Calculated properties

Crystal; Case; Functional; Remark; Result
peroxide O-O bond arising from self-trapping of holes (net charge +2) in amorphous In-Ga-Zn-O with [In]:[Ga]:[Zn] = 2:3:1; mean over sites at the top of the valence band, Fermi level at the conduction band minimum, against the perfect film; HSE; "a learned potential made the glass; not checked against measurements, and a related check on crystals missed"; defect formation energy E^f[X^q] for q = +2 3.70 eV
adsorbed SiBr3 on Si-terminated tetragonal MoSi2(112); -; RPBE//rev-vdW-DF2; the same calculation in rev-vdW-DF2 missed its lab check; formation energy referenced to gas-phase HBr, SiH4 and H2 -2.60 eV
H interstitial close to the Si(110)/SiO2 interface; 0.0 Å into the Si from interface 2, bonded to 1 O at charge +1, bonded to 1 Si at charge -1, Fermi level at the VBM of Si, against H2 molecules; HSE; "one site in one model; a charge may be bound only by the small cell; not checked against measurements"; E^f (q = 0) 1.54 eV
SiH* on O-precovered Ru(0001), 11.8 O nm⁻²; 1.02 nm² cell; RPBE//rev-vdW-DF2; the same calculation in rev-vdW-DF2 missed its lab check on clean surfaces; "reaction energy of formation from gaseous SiH4 and gaseous H2 -0.12 eV; adsorption energy penalty vs. the clean surface (positive = weaker binding) 1.10 eV"
V_N near the Si4O5N2/Si(001) interface; 0.4 Å into the amorphous Si4O5N2 from interface 1, at a site bonded to 3 Si, Fermi level at the VBM of Si, against N2 molecules; r²SCAN; "one site in one model; not checked against measurements"; "E^f (q = 0) 3.97 eV; E^f (q = -1) 4.94 eV"
Ni(111) with adsorbed CCHCHC; -; rev-vdW-DF2; this method missed its lab check; reaction energy of formation from gaseous CH4 and gaseous H2 4.78 eV
SiHN(CH3)2 adsorbed on Co/Si-terminated CoSi(100); -; r²SCAN+rVV10//rev-vdW-DF2; "the same calculation in rev-vdW-DF2 missed its lab check; the slab's lower magnetic state isn't used"; reaction energy of formation from gaseous CH4, NH3, SiH4 and H2 0.07 eV
Cu(111) with adsorbed CF3C(O)2CHC(O)O; -; rev-vdW-DF2; this method missed its lab check; reaction energy of formation from gaseous H2O, CH4, HF and H2 8.54 eV
SiHF adsorbed on Si-terminated MnP-type RhSi(011) (axes b < a < c); -; r²SCAN+rVV10//rev-vdW-DF2; the same calculation in rev-vdW-DF2 missed its lab check; formation energy referenced to gas-phase HF, SiH4 and H2 -2.33 eV
Co(cyclo[CCHCHCHCH])(CO)2 adsorbed on Si-terminated CoSi2(111); -; optB88-vdW//rev-vdW-DF2; "the same calculation in rev-vdW-DF2 missed its lab check; some starts fell apart, so it may be short-lived"; formation energy referenced to solid Co and gas-phase CH4, H2O and H2 8.55 eV
Ir(111) with adsorbed CH2COH; -; RPBE//rev-vdW-DF2; the same calculation in rev-vdW-DF2 missed its lab check; formation energy referenced to gas-phase CH4, H2O and H2 2.60 eV
amorphous indium gallium zinc oxide (In:Ga:Zn = 1:4:1 in atomic ratio) with interstitial chlorine; at a site where it rests at charge -1 as a chloride ion, with Cl bonded to Ga at 2.37 Å, Ga at 2.40 Å, In at 2.93 Å, Fermi level at the conduction band minimum, against ½Cl2; DD-PBE0; "a learned potential made the glass; not checked against measurements; one site in one model; includes a lasting rearrangement of the glass"; defect formation energy E^f[X^q] for q = -1 -0.69 eV
one added water molecule (whole or as two hydroxyls) in amorphous InGaZnO4 (cooled at 3 K/ps); at a site beside a void where it rests at charge 0 as two hydroxyls, with O bonded to Zn at 2.17 Å, In at 2.21 Å, Ga at 2.31 Å, and O bonded to Ga at 1.99 Å, In at 2.15 Å, Fermi level at the conduction band minimum, against water vapour; r²SCAN; "a learned potential made the glass; not checked against measurements, and a related check on crystals missed; without dispersion; one site in one model"; defect formation energy E^f[X^q] for q = 0 -1.15 eV
SiICH3 adsorbed on Si-terminated Mo5Si3(110); -; RPBE//rev-vdW-DF2; the same calculation in rev-vdW-DF2 missed its lab check; reaction energy of formation from gaseous CH4, SiH4, HI and H2 -0.78 eV
an interstitial O2 molecule in amorphous In-Ga-Zn oxide (In:Ga:Zn = 2:1:2); at a site beside a void where it rests at charge 0 as a triplet O2 molecule, with O bonded to In at 2.57 Å, and O bonded to no metal, Fermi level at the conduction band minimum, against O2 gas; DD-PBE0; "a learned potential made the glass; not checked against measurements, and a related check on crystals missed; without dispersion; one site in one model"; "defect formation energy E^f[X^q] for q = 0 0.98 eV; defect formation energy E^f[X^q] for q = -1 -0.20 eV; defect formation energy E^f[X^q] for q = -2 -0.88 eV"
surface-bound Mo(HCl)NCl on (001)-oriented, Mo/N-terminated beta-phase Mo2N; -; rev-vdW-DF2; this method missed its lab check; formation energy referenced to solid Mo and gas-phase HCl, NH3 and H2 -1.52 eV